Within DFT (PBE), HfMn [Pm-3m, no. 221] is found to have a formation enthalpy of -0.10 eV/atom.
Eu2CoRhN2 [Pmmm] was studied in DFT (r2SCAN), where its formation enthalpy equals -0.77 eV/atom.
Fe2CrCl6 [Pnnm, no. 58] was studied in r²SCAN+U, where its formation enthalpy equals -1.22 eV/atom.
PbScO(BO3) [P21/m, no. 11] was studied in DFT (r2SCAN), where its formation enthalpy equals -2.68 eV/atom.